{"formula": "B20 CoSi", "sg": "P213", "case": "temperature: 300", "xc": "a constant relaxation time in r²SCAN", "Seebeck coefficient α (no doping, 300 K) [μV K⁻¹]": 11}